Computed values

DFT-r2SCAN predicts that an O atom (of a hydroxyl; neighbours Zn at 1.97 Å (which has 4 O), Ga at 2.21 Å (5 O), In at 2.25 Å (6 O); H at 0.968 Å; 0.97 Å from the defect) at interstitial H (charge +1; as a hydroxyl; nearest metals Zn at 2.5 Å, Ga at 2.7 Å, In at 2.8 Å, Zn at 2.9 Å and Zn at 3.0 Å) in amorphous InGaZnO4 of low density (5.53 g/cm³) (remark: such values missed their lab check; a learned potential made the glass) has a ¹⁷O quadrupolar coupling constant C_Q of -6.70 MHz and an asymmetry parameter of the nuclear quadrupole interaction of 0.29.
DFT-r2SCAN gives an O atom (bonded to 4 In; 3.05 Å from the defect) at an O vacancy (charge +2; the missing O was bonded to 3 In; nearest metals In at 2.3 Å, In at 2.5 Å, In at 3.0 Å, In at 3.2 Å and In at 3.5 Å) in amorphous In-Ga-Zn-O (In:Ga:Zn = 10:1:1) (remark: such values missed their lab check; a learned potential made the glass) a ¹⁷O quadrupolar coupling constant C_Q of -1.29 MHz and an asymmetry parameter of the nuclear quadrupole interaction of 0.55.